Simulation summary

indium gallium platinum oxide (In6Ga2PtO8) (space group #225)
functional: HISS+SOC
Hill shear modulus: 67.10 GPa
isotropic Young's modulus in the Voigt–Reuss–Hill (VRH) scheme: 176.4 GPa
stiffness matrix element C11: 291.2 GPa
stiffness matrix element C12: 92.36 GPa
stiffness matrix element C44: 51.32 GPa
Poisson's ratio ν_H in the Hill approximation: 0.315

CdZn5S6 (space group Cm), neutral S vacancy (site 2 of 6), 24-atom cell, from the pure elements
functional: PBEsol+D3(BJ)
remark: doubtful: it includes the strain energy of another functional's geometry
E_f: 3.81 eV

Al4As3Sb (space group #8), Ga-on-Al substitution (GaAl) (site 3 of 6), substituted fraction x = 1/24
functional: DFT (PBEsol)
substitution energy: 0.30 eV

FeZn (space group P4/mmm), (101) surface, 10.5 Å film
functional: hybrid DFT (HSE06)
remark: doubtful: the cells may be in different spin or electronic states, so their differences needn't come from the stated change
net magnetic moment μ: 1.38 Bohr magnetons per atom

B4P3As (space group #38), neutral B vacancy defect (VB) (next to 1 As and 3 P), simulation box of 32 atoms
functional: hybrid DFT (HSE06)
remark: doubtful: the moment doesn't fit the electron count, so bands are partly filled on this k-mesh
theoretical largest gap near E_F: 0.221 eV
theoretical HOMO-LUMO gap: 0.000 eV
net μ_spin per cell: 1.247 μ_B
maximum site-projected spin moment: 0.193 μ_B

ReSeTe (space group #2)
functional: MACE-MPA-0+D3(BJ) (machine-learned potential)
remark: without LO-TO splitting
highest phonon wavenumber at q = 0 (without LO–TO splitting): 255 cm^-1

Mg2SeI2, neutral Mg vacancy in a sheet, 35-atom cell
functional: DFT (r2SCAN)
out-of-plane distance between the outermost atoms: 6.570 angstrom
average displacement of first-nearest-neighbor atoms away from the defect site: 0.073 angstrom
largest displacement of a host atom: 0.149 angstrom

intermetallic TaNb3Mo4 (space group #47), W-on-Mo substitution (WMo) (next to 4 Nb and 4 Ta), substituted fraction x = 1/16
functional: hybrid DFT (HSE06)
mean density of states in a window of roughly ±0.4 eV centred on E_F: 0.604 states/eV per atom